Simulation summary

When BaCaGa4O8 (Imm2, no. 44) is calculated with HSE06, the computed direct band gap is 4.89 eV. We ran r2SCAN on a κ-Co3AlC(111) slab (Pm-3m, no. 221) and found that its work function is 4.98 eV. We ran r2SCAN on TiWB (C2/m) and found that its shear modulus of elasticity is 181 GPa and its elastic modulus is 441 GPa. When AsS2 (C2/m) is calculated with optB86b-vdW, the formation enthalpy is -0.12 eV per atom. We ran r²SCAN+rVV10 on Ca2Cu2Sn3 (Cmcm) and found that its atomic volume is 22.7 Å^3/atom. When a ScTiO(001) slab (P4/nmm, no. 129) is calculated with r²SCAN+rVV10, the surface energy per unit area is 1.38 J/m^2. When an Ir_Sc center in Sc3RhO6 (R-3, no. 148) is calculated with the study of a defect (r²SCAN, against HSE06's band edges), the E_f(defect) at EF = (EV + EC)/2 for the most favorable chemical potentials is 1.88 eV and the formation energy of the defect on its preferred site (Fermi level at midgap, most favourable chemical potentials) is 1.88 eV. We ran r²SCAN+rVV10 on BaPdS2 (Cmcm, no. 63) and found that its density ρ is 5.05 g/cm^3, its energy above the convex hull of competing phases is 17 meV atom⁻¹ and its cohesive energy per atom is 4.63 eV per atom. When a Co_i center in MgHg2CdSe4 (I-42m, no. 121) is calculated with r²SCAN+rVV10, against HSE06's band edges, the depth of the defect's deepest level from the nearer band edge is 0.01 eV. We ran r²SCAN+rVV10 on RbNa2Ag3P2 (R-3m, no. 166) and found that its magnetic moment is 0.00 Bohr magnetons per atom. We ran r2SCAN on Mo3CoB3 (Cmcm) and found that its formation enthalpy is -0.48 eV per atom. We ran r2SCAN on Zr5OsIr2 (Amm2) and found that its elongation of the equilibrium morphology is 1, its flatness of the Wulff polyhedron is 1.17, its weighted surface energy γ̄ (Wulff shape) is 1.869 J/m^2, its E_f of a 5 nm nanoparticle is -0.401 eV per atom and its sphericity of the equilibrium crystal shape is 0.97.